crystal  space group  system  method  result
molybdenum diselenide  No. 205  -  HISS  volume 21 Å³ per atom
Cd1 Cl6 Na2 Sn1  No. 146  -  DFT-LDA  hole mass (harmonic mean over directions) 1.584 m_e
magnesium boron nitride  No. 123  biaxial ε_∥ = -1%, (001) plane  N12-SX  calculated smallest direct gap 1.768 eV
Au1 C1 N1 O1  No. 63  -  r²SCAN+D3(BJ)  energy of formation 0.4 eV per atom